## SiO2 in P6322, Sb substituting for Si, 1 in 12
PBEsol results
substitution energy E_sub: 6.49 eV

## Ta₃Ti₂VC₆ in P1̄, No. 2, substitutional tin impurity at the tantalum site (site 2 of 2), site fraction 1/6
r²SCAN results
lattice parameter a: 3.113 Å
cell length b: 5.377 Å
length of lattice vector c: 8.207 Å
doped-site bond distance d_avg, averaged over the 6 nearest neighbours: 2.243 Å
relative change in mean atomic volume: 1.464 %

## Sr₆Te₄SSe in C2/m, No. 12
r²SCAN results
formation energy per atom: -2.13 eV per atom

## Sr4RuO6 in R-3c
HSE06 results
largest atomic spin magnetic moment: 1.577 Bohr magnetons

## MnCoGe in P63/mmc, Ir substituting for Ge, 1 in 12
HISS results
mean density of states in a window of roughly ±0.4 eV centred on E_F: 0.282 states/eV per atom
DOS spin polarization near E_F: -8.69 %
cell spin magnetic moment: 56.63 Bohr magnetons
largest atomic spin magnetic moment: 3.908 Bohr magnetons

## MnCoNi₂ in I4/mmm, No. 139
HSE06 results
theoretical energy band gap: 0.00 eV

## Sc₄Ir₃Ag in R3̄m, No. 166, (112̄0) face, 11.4 Å thick film
LDA results
theoretical energy band gap: 0.00 eV

## TaVCrC2 in R3m, (11-20) surface, 4.5 Å film
PBEsol results
work function φ: 3.91 eV